Simulation summary

PBEsol on HSE06 geometries gives an O dopant on a N site paired with a Li dopant on an Al site (O$_{\mathrm{N}}$–Li$_{\mathrm{Al}}$) in wurtzite AlN [P6$_{3}$mc, hexagonal] (charge +1, spin 1, about Cs symmetry, nucleus: N with 4 Al at 1.88 to 1.90 Å, 2.93 Å from the atom with the most spin, mean of 2 alike) a ¹⁴N isotropic hyperfine coupling constant of 0.79 MHz, a ¹⁴N anisotropic hyperfine constant b (A∥ = a + 2b) of 1.40 MHz, a ¹⁴N quadrupole coupling constant e²qQ/h of 0.24 MHz and a spin-up minus spin-down electron count in the atom's Voronoi cell of 0.053 electrons.